First-principles data

## an O vacancy in amorphous In-Ge oxide (In:Ge = 5:1), mean over 5 sites with 2 In + 1 Ge around the O site
HSE06 hybrid DFT results
remark: a learned potential made the glass; not checked against measurements
lowest single-hop barrier (charge +2, the vacancy moves): 0.69 eV

## reaction SiCl4* → SiCl3* + Cl* on Ni-terminated δ-Ni2Si(100) (axes b < a < c) precovered with 5.7 Cl per nm², supercell area of 1.05 nm²
r2SCAN+rVV10//rev-vdW-DF2 results
remark: the same calculation in rev-vdW-DF2 missed its lab check on clean surfaces' barriers; any barrier to entering the layer is left out; DFT didn't follow the whole path
energy of the transition state relative to the gas-phase reactant: -0.07 eV

## 4H-SiC (P63mc) with Sb on 0.781% of the C sites (3.8×10²⁰ cm⁻³), periodic array of neutral dopants, site beside 4 Si (hexagonal), at the undoped r2SCAN lattice, site symmetry 3m
r2SCAN meta-GGA results
remark: not checked against measurements; another form is close in energy, and other methods may prefer it
mean nearest-neighbor distance of Sb: 2.313 Å
shortest nearest-neighbor distance of Sb: 2.310 Å
longest nearest-neighbor distance of Sb: 2.323 Å
displacement of Sb from the lattice site: 0.00 Å
mean nearest-neighbor distance of the replaced atom in the undoped host: 1.886 Å
mean linear lattice strain if the cell were freed: 0.290 %

## ZrSiO4 in I41/amd, N on O's site next to N on O's site, charge -1, spin 1/2, about C1 symmetry, nucleus: O with 1 Si at 1.62 Å and 2 Zr at 2.21 to 2.24 Å, 2.87 Å from the atom with the most spin
HSE06 hybrid DFT results
remark: this charge is never the stable one; the sign means little, as η is near 1
quadrupole coupling eQVzz/h of ¹⁷O: 2.59 MHz
field-gradient asymmetry η: 0.93

## interstitial hydrogen close to the interface of SiO2 with the (001) face of silicon (model 2), bonded to 2 Si (charge +1) or 1 Si (charge -1), 1.1 Å into Si from interface 1
HSE06 hybrid DFT results
remark: one site in one model; a metastable level; includes a wider rearrangement of the stack; its depth differs with its charge; this method missed its lab check; includes rebonding
mass-weighted displacement ΔQ between the charge states (0/-1): 6.6 amu^½ Å

## amorphous GeO2 with one added Ni atom, q = +2, cell-to-cell mean
r2SCAN meta-GGA results
remark: a learned potential made the glass
Bader charge of Ni (at the start of migration): 1.35 e
net spin moment (at the start of migration): 2 μB
distance from Ni to its nearest atom (at the start of migration): 1.98 Å
strain energy of the glass (at the start of migration): 1.87 eV

## amorphous InGaZnO4 quenched at 270 K/ps, In atom (neighbours O at 2.06, 2.06 and 2.11 Å; H at 2.32 Å; nearest metal Ga at 2.72 Å; 2.11 Å from the defect) with the most spin in its sphere at an O vacancy holding one H (charge 0; as H on metal; the missing O was bonded to 2 In and 1 Ga; nearest metals In at 2.0 Å, In at 2.1 Å, Ga at 2.2 Å, Ga at 3.4 Å and In at 3.5 Å)
LAK on r2SCAN geometries results
remark: not checked against measurements; a learned potential made the glass; the structure isn't a minimum in HSE06; the isotropic part lacks core polarization; this form is never the stable one in HSE06
isotropic ¹¹⁵In hyperfine coupling: 3001 MHz
principal ¹¹⁵In hyperfine value (smallest in size): 2905 MHz
principal ¹¹⁵In hyperfine value (middle in size): 2912 MHz
principal ¹¹⁵In hyperfine value (largest in size): 3187 MHz

## a-InZnO (In:Zn = 5:1), In atom (bonded to 5 O; to 6 O without the defect; 2.46 Å from the defect) at an O vacancy (charge +2; the missing O was bonded to 2 In and 1 Zn; nearest metals Zn at 2.1 Å, In at 2.5 Å, In at 2.5 Å, Zn at 2.6 Å and In at 3.4 Å)
HSE06 on r2SCAN geometries results
remark: such values missed their lab check, which had only other elements; a learned potential made the glass; the sign means little, as η is near 1
quadrupole coupling C_Q of ¹¹⁵In: -252 MHz

## Si(100)-(2×1):H with one H per dimer Si atom, one impact of a neutral 50 eV Ar atom, incident at 55° from the normal, on a line that passes 1.07 Å from H 1.4 Å above the top and 1.85 Å from Si at the top, slab at 0 K, at the moment of the greatest force on the projectile
RPBE on r2SCAN geometries results
remark: not checked against measurements; one trajectory, not a mean
potential energy (relative to the slab at rest and the projectile far away): 20.94 eV

## initially bare Mo(100), then modified (added F: 10.1 per nm²), recoil ejection of F from the surface, kick along the outward normal to the F atom, which has 2 F-Mo bonds to the surface and is outermost, 0.79 nm² cell at 0 K
r2SCAN molecular dynamics results
remark: not checked against measurements
outward kinetic energy left to the F once it has escaped (estimated after a recoil of 5.968 eV): 0.33 eV
outward kinetic energy left to the F once it has escaped (estimated after a recoil of 7.941 eV): 2.27 eV

## the gas-phase abstraction Nb(CH3O)5 + CH3 → Nb(CH3O)4(HCHO) + CH4
ωB97M-V//ωB97X-D3(BJ) results
remark: this method missed its lab check on activation energies
activation enthalpy at 298 K (from separated reactants, doublet path): 38.4 kJ/mol

## pristine (110) face of RuO2, ordered monolayer of the thiol C6H6S (R-SH → RS* + H*, R = phenyl, H* on a surface anion)
BEEF-vdW on rev-vdW-DF2 geometries results
remark: this kind of calculation missed its lab check; r2SCAN+rVV10's magnetism here may be an artefact; at one density or more, without spin, though the layer may be magnetic
packing density with the lowest energy per molecule (out of 2.55, 3.4 and 5.1): 2.55 molecules/nm²

## adsorbate-free Si0.5Ge0.5(001)-2×1, band of the Si-Si stretch of SiH3 bonded to Si (mixed with the motion of the slab's own bonds; one mode per cell) at the reacting site after the step Si2H6(g) → Si2H5* + H* (at the two atoms of one dimer (bare Si and bare Si)), 2.5 nm² surface cell
r2SCAN+rVV10 results
remark: not checked against measurements; the product may have lower forms
infrared intensity (per cell, field normal to the surface): 0.0 km/mol

## a-GaZnO (Ga:Zn = 1:2), Zn atom (bonded to 4 O; 3.91 Å from the defect) at interstitial H (charge +1; as a hydroxyl; nearest metals Ga at 2.3 Å, Zn at 2.4 Å, Ga at 2.4 Å, Ga at 2.6 Å and Zn at 2.7 Å)
r2SCAN meta-GGA results
remark: not checked against measurements; a learned potential made the glass; without the cell's charged background, about 0.2 eV higher per unit of positive charge; with the core hole its sign may differ
initial-state Zn 1s binding-energy shift (relative to its element's mean in the defect-free film): 0.54 eV
initial-state Zn 1s binding-energy shift (relative to the same atom without the defect): 0.38 eV

## pristine Ta(110), surface Ta atom (bonded to H and 10 Ta; level with the adsorbate-free surface's top heavy atom) beside reacted Ru(EtCp)2 (split into C14H17Ru (on Ta) and H (on Ta)), coverage = 0.81/nm2
PBEsol ΔSCF on r2SCAN+rVV10 geometries results
remark: its lab check passed, but had no case like this; other products may be lower
core-level Ta 4f7/2 binding energy (from the Fermi level, calibrated to one measured line): 21.97 eV
core-level Ta 4f7/2 binding-energy shift (relative to the substrate's own line): 0.41 eV

## normal Si-O bond in the near-interface region of SiO2 on the polar faces of 4H-SiC (interface model 3), 0.2 Å into the amorphous SiO2 from interface 1, the Si face, (0001), of 4H-SiC against SiO2, total charge 0, reaction: Si-O + HF → Si-F + H-O
r2SCAN meta-GGA results
remark: one path at one site in one model; not checked against measurements
forward barrier: 0.75 eV
reverse barrier: 1.60 eV
reaction energy (final less initial state): -0.86 eV

## the reaction Ru(cymene)(chd)(g) + 5/2 (CH3)3CNH2(g) → Ru(s) + 47/4 C2H4(g) + 5/2 HCN(g), chd: 1,3-cyclohexadiene, cymene: p-cymene
CCSD(T) with measured sublimation enthalpies results
reaction enthalpy at 298 K: 11.61 eV

## a shorted capacitor of polar (Pca21) HfO2 (001) between Ti-ended TiN(111) electrodes, 8 cation planes thick, rock-salt TiN strained to fit the film, abrupt single-domain model, polarization counted from cubic fluorite, with 1/2 O removed and 1/2 F added for each outermost cation at its top interface, polarized toward the top interface
r2SCAN+rVV10 results
remark: not checked against measurements
out-of-plane polarization in the film's middle as a share of the bulk's: 97 %

## wurtzite AlN in P63mc, Pt on Al's site, charge -2, spin 1/2, about C1 symmetry, nucleus: Pt with 3 N at 2.06 to 2.18 Å, part of the defect and with the most spin
DD-PBE0 on HSE06 geometries results
remark: transition-metal guests' couplings missed their lab check; the orbital term is left out, and may be large
axial ¹⁹⁵Pt hyperfine coupling b (A∥ = a + 2b): -279 MHz

## bare Pt(111), N atom (in C2H6N; bonded to 2 C, and to 2 Pt of the surface) of the adsorbed product of the step Ti(NMe2)4 → Ti(NMe2)3* + NMe2*, coverage 0.94 per nm²
r2SCAN+rVV10 results
remark: the program warned about the relaxation's electronic state; the product may have lower forms
bond length N-C: 1.47 Å
shortest bond length N-Pt (to the surface): 2.09 Å
longest bond length N-Pt (to the surface): 2.18 Å
height above the adsorbate-free surface's top heavy atom: 1.8 Å

## B on Si's site with added H near the interface of pseudomorphic Si0.75Ge0.25 on Si(001), at a depth of 3.4 Å in the Si from interface 1
r2SCAN meta-GGA results
remark: one site in one model; shallow levels aren't counted
stable charge across the gap of Si0.75Ge0.25: 0.00 e

## a-InGaO (In:Ga = 2:1), O atom (bonded to 4 In at 2.11 to 2.22 Å), no defects, quench #5
r2SCAN with semicore states results
remark: such values missed their lab check; a learned potential made the glass
quadrupole coupling C_Q of ¹⁷O: -1.38 MHz

## Si2H6 adsorbed on the CH3-precovered, Si-terminated C54-TiSi2(111) surface (10.3 CH3/nm²), supercell area of 1.36 nm²
RPBE//rev-vdW-DF2 results
remark: the same calculation in rev-vdW-DF2 missed its lab check on clean surfaces; the surface itself rearranges; the layer rearranges into a lower form than its reference; an adsorbed state may be short-lived; the layer has a lower arrangement that the search missed; may include a further rebuilding of the surface
adsorption energy (negative if bound): 0.18 eV

## P substituting for In near the interface of Al2O3 with In-terminated InP(001), 0.4 Å into the InP from interface 1, the upper cation-terminated (001) face of InP against Al2O3, site bonded to 3 O + 2 P
TASK results
remark: one site in one model; a metastable level in HSE06; a charge may be bound only by the small cell; the same calculation in HSE06 missed its lab check
transition level above valence band of InP (+1/0): 0.56 eV
transition level above valence band of InP (0/-1): 1.47 eV